Simulation summary

| formula | system | functional | remark | energy of mixing from ZrTe2 and ZrS2 as such sheets [meV/atom] |
|---|---|---|---|---|
| Zr3Te4S2 | sheet | PBE | doubtful: it includes the strain energy of another functional's geometry | 7.115 |